Computed values

[DFT-PBEsol] (112̄0) WC-type molybdenum phosphide surface, film thickness 4.8 Å: E_surf = 2.6 J/m^2
[DFT (LDA)] (101̄0) NiAs-type nickel bismuthide surface, film thickness 14.5 Å: E_surf = 1.1 J/m^2
[DFT-PBEsol] (112̄0) rhombohedral NiCu₃ surface in R3̄m, No. 166, film thickness 7.5 Å: E_surf = 2.1 J/m^2
[DFT-r2SCAN] Nb4V2C3 in C2/m, (110) surface, 12.0 Å film (remark: doubtful: it includes the strain energy of another functional's geometry): E_surf = 3.2 J/m^2
[DFT (LDA)] Ta2VCN2 in Amm2, (010) surface, 8.9 Å film: E_surf = 3.9 J/m^2
[PET-MAD-S 1.6 (machine-learned potential)] Cd3SSe2 in P-3m1, (11-20) surface, 7.9 Å film: E_surf = 0.6 J/m^2
[DFT (LDA)] (100) rutile vanadium dioxide surface, film thickness 9.2 Å (remark: doubtful: it includes the strain energy of another functional's geometry): E_surf = 1.1 J/m^2
[PET-OMAD-S (machine-learned potential)] In2Ga2AlAs5 in R3m, (11-20) surface, 6.2 Å film: E_surf = 0.6 J/m^2
[DFT-PBEsol] (112̄0) hexagonal Na₃LiS₄ surface in P6̄m2, No. 187, film thickness 6.5 Å: E_surf = 0.4 J/m^2
[DFT-PBE] (100) orthorhombic WMo surface in Cmmm, No. 65, film thickness 6.3 Å (remark: doubtful: it includes the strain energy of another functional's geometry): E_surf = 3.8 J/m^2
[SevenNet-0 (machine-learned potential)] (001) cubic ZrOSe surface in P2₁3, No. 198, film thickness 11.6 Å: E_surf = 0.9 J/m^2
[DFT-PBE] CrTe in Fm-3m, (001) surface, 14.3 Å film: E_surf = 0.3 J/m^2
[DFT-PBE] cubic aluminum nitride (AlN) in Fm3̄m, No. 225, (001)-oriented surface, film thickness 10.1 Å: E_surf = 1.3 J/m^2
[DFT-PBE] (112̄0) trigonal CdZnTe₂ surface in P3m1, No. 156, film thickness 4.5 Å: E_surf = 0.1 J/m^2
[PET-OMat-S (machine-learned potential)] CrGeTe2 in P-3m1, (10-10) surface, 3.6 Å film: E_surf = 0.4 J/m^2
[DFT-PBEsol] (110) B2 IrAl surface in Pm3̄m, No. 221, film thickness 8.5 Å: E_surf = 2.2 J/m^2
[PBE+D3(BJ)] (112̄0) β-copper(I) chloride surface, film thickness 5.6 Å (remark: doubtful: it includes the strain energy of another functional's geometry): E_surf = 0.1 J/m^2
[SevenNet-l3i5 (machine-learned potential)] (110) tetragonal MnNiAl₂ surface in P4/mmm, No. 123, film thickness 5.9 Å: E_surf = 1.6 J/m^2
[WC] (112̄0) hexagonal IrCu surface in P6̄m2, No. 187, film thickness 5.3 Å (remark: doubtful: it includes the strain energy of another functional's geometry): E_surf = 2.7 J/m^2
[PET-OMat-S (machine-learned potential)] (100) orthorhombic FeCoN surface in Pmn2₁, No. 31, film thickness 4.2 Å: E_surf = 1.6 J/m^2
[SCAN] (110) orthorhombic ZrSSe surface in Imma, No. 74, film thickness 10.7 Å (remark: doubtful: it includes the strain energy of another functional's geometry): E_surf = 0.5 J/m^2
[SevenNet-l3i5+D3(BJ) (machine-learned potential)] (001) monoclinic BaLa₂HfO₆ surface in P2₁/c, No. 14, film thickness 17.4 Å: E_surf = 1.2 J/m^2
[DFT-PBEsol] (010) orthorhombic HfZrTiN₃ surface in Imm2, No. 44, film thickness 8.9 Å: E_surf = 1.6 J/m^2
[DFT-PBEsol] (100) MnP-type chromium phosphide surface, film thickness 7.9 Å (remark: doubtful): E_surf = 2.9 J/m^2